Simulation summary

HSE06 hybrid DFT predicts that CsRbCa2As2 (P4mm) has an optical transition energy (median) of 4.623 eV.
SOGGA predicts that Sn₂Ge₃STe₄ (Cm, no. 8) has an optical transition energy (median) of 1.841 eV.
HSE06 hybrid DFT predicts that Mg₂AgGaSe₃S (Cm, no. 8) has an optical transition energy (median) of 7.017 eV and an energy relative to the composition-weighted average of Mg₂AgGaS₄ and Mg₂AgGaSe₄ in their I-42m forms of 3.433 meV atom⁻¹.
HSE06 hybrid DFT predicts that Ca₂CdPSb (Cmc2₁, no. 36) has an optical transition energy (median) of 3.846 eV.
HSE06 hybrid DFT gives RbAlS₂ (C2/c, no. 15) an optical transition energy (median) of 8.540 eV.
DD-RSH-CAM predicts that Ca₃TeC₃ (P-6m2, no. 187) has an optical transition energy (median) of 6.085 eV.
r2SCAN meta-GGA gives Ag₄B₄TeSSe₆ (P1, no. 1) an optical transition energy (median) of 5.053 eV and an energy relative to the composition-weighted average of Ag₂B₂SSe₃ and Ag₂B₂TeSe₃ in their P1 forms of -1.863 meV atom⁻¹.
HSE06+D3 predicts that MgSbSe₃ (R-3, no. 148) has an optical transition energy (median) of 5.343 eV.
r²SCAN0 gives CdAl₄AsP₃S (Pm, no. 6) an optical transition energy (median) of 6.685 eV.
DFT (PBEsol) gives CsOsF₆ (R-3m, no. 166) (remark: doubtful: two programs disagree under PBEsol) an optical transition energy (median) of 10.23 eV.
r2SCAN meta-GGA predicts that NaTiIrSn (F-43m, no. 216) has an optical transition energy (median) of 3.005 eV.
WC predicts that Al₄Ga₂AsP₅ (P1, no. 1) has an optical transition energy (median) of 4.431 eV and an energy relative to the composition-weighted average of Ga₆AsP₅ and Al₆AsP₅ in their R3 forms of 3.070 meV atom⁻¹.
GW (G0W0@HSE06) gives Ag₂GeS₃ (Cmc2₁, no. 36) an optical transition energy (median) of 6.535 eV.
PBE0 gives Al₆As₅N (P31m, no. 157) an optical transition energy (median) of 5.947 eV.
DFT (PBEsol) predicts that cristobalite SiO₂ (P4₁2₁2, no. 92) has an optical transition energy (median) of 12.86 eV.
HSE06 hybrid DFT predicts that TeO3 (R-3c) has an optical transition energy (median) of 10.17 eV.